When a neutral iridium-site vacancy in CuIrSrO₅ (#15) (32-atom cell) is calculated with GGA-PBEsol (remark: doubtful: the cell, or its vacuum, may be too small for this result), the density of states within about 0.4 eV of the Fermi level is 0.651 states/eV per atom, the spin polarisation near the Fermi level is -11.60 %, the net spin moment of the cell is 1.139 μB and the largest spin moment on one atom is 0.419 μB.

We ran r²SCAN on the (100) face of CaCs₂Cl₂I₂ (#139) (8.1 Å film) and found that its calculated band gap is 4.26 eV.

We ran rev-vdW-DF2 on the (100) face of Sn₂Ir₂Ba (#129) (9.1 Å film) (remark: doubtful: it includes the strain energy of another functional's geometry) and found that its surface energy is 1.00 J/m².

When the (110) face of CaSr₄O₅ (#87) (16.9 Å film) is calculated with r2SCAN+D4, the ionization energy is 3.51 eV.

When the (101̄0) face of Al₅Ag (#164) (9.9 Å film) is calculated with r²SCAN, the mean distance to the nearest neighbour is 2.715 Å, the distance between the film's outermost nuclei is 9.125 Å and the shortest distance between two atoms is 2.663 Å.

We ran MACE-MPA-0 (machine-learned potential) on neutral lithium at an interstitial site in ZnBa₂N₂ (#139) (25-atom cell, from the pure elements) and found that its formation energy is 0.77 eV.

When MoV₈Ta (#12) is calculated with r²SCAN, the calculated band gap is 0.00 eV.

When pyrite-type GeN2 (Pa-3) is calculated with HSE, the calculated widest gap near the Fermi level is 3.895 eV and the calculated gap between filled and empty levels is 3.895 eV.

We ran PBEsol+D3 on Cd₂SrBaCs₄As₄ (#121) and found that its electron effective mass is 0.14 electron masses.

When Al₄CuRh₅ (#123) is calculated with GGA-PBEsol, the elastic constant C33 is 327.2 GPa, the elastic constant C44 is 120.7 GPa, the Poisson's ratio (Hill average) is 0.283, the longitudinal speed of sound in a polycrystal is 6.376 km/s, the transverse speed of sound in a polycrystal is 3.506 km/s and the elastic Debye temperature is 494.8 K.

When UAs (Pm-3m) is calculated with r2SCAN+SOC, the density of states within about 0.2 eV of the Fermi level is 0.901 states/eV per atom, the largest spin moment on one atom is 2.659 μB and the largest orbital moment on one atom, in size is 1.232 μB. When UAs (NaCl type, Fm-3m) is measured, the ordered moment is 2.24 μB (for U, extrapolated to 0 K, neutron diffraction).

We ran DFT-LDA on AlIn3N4 (Amm2) (remark: doubtful: it includes the strain energy of another functional's geometry) and found that its energy of mixing from AlN and InN in the P42/mnm structure is 52.85 meV/atom.

When a neutral Zr-on-Pt antisite in Zr2PtS6 (P-3m1) (36-atom cell) is calculated with r2SCAN+D3(BJ), the mean outward shift of the defect site's first shell of neighbours is 0.177 Å and the largest shift of a host atom is 0.285 Å.

We ran GGA-PBEsol on the (11-20) surface of ZnGeN2 (R3m) (6.4 Å film) and found that its calculated smallest direct gap is 0.749 eV. Experiment gives bulk ZnGeN2 (orthorhombic, Pna21) a band gap of 3.3 eV (direct).

When KRbGeI4 (Cmcm) is calculated with DD-r2SCANH, the calculated band gap is 1.66 eV.

When Hf2ZrNbN4 (Pmm2) is calculated with TASK, the density of states within about 0.4 eV of the Fermi level is 0.299 states/eV per atom.

We ran vdW-DF2 on a chlorine substitutional on oxygen (6-fold site) in orthorhombic CuLa₂O₄ (1 in 16) (remark: doubtful: it includes the strain energy of another functional's geometry) and found that its substitution energy is 2.35 eV.

We ran r2SCAN+rVV10 on the (100) surface of Na2TlPS4 (I-42m) (3.5 Å film) and found that its surface energy is 0.41 J/m².

We ran GGA-PBEsol on a thin (110)-oriented layer of InSrBa (about 14 Å thick, with La for the outermost Ba) and found that its density of states within about 0.2 eV of the Fermi level is 1.281 states/eV per atom.

When Cu₃Ag₇ (#123) is calculated with GGA-PBEsol, the bulk modulus is 129 GPa.

We ran SCAN+rVV10 on GaNi₅Se₈ (#119) and found that its density of states within about 0.4 eV of the Fermi level is 0.600 states/eV per atom.

We ran GGA-PBEsol on a manganese substitutional on aluminum in gamma-AlTi (#123) (1 in 16) and found that its density of states within about 0.4 eV of the Fermi level is 0.856 states/eV per atom.

When a lutetium substitutional on hafnium in c-Hf₃N₄ (1 in 24) is calculated with optB86b-vdW (remark: doubtful: it includes the strain energy of another functional's geometry), the substitution energy is 1.33 eV.

When the (101̄0) face of Sn₂CuCo (#164) (3.4 Å film) is calculated with DFT-LDA (remark: doubtful: it includes the strain energy of another functional's geometry), the surface energy is 1.48 J/m².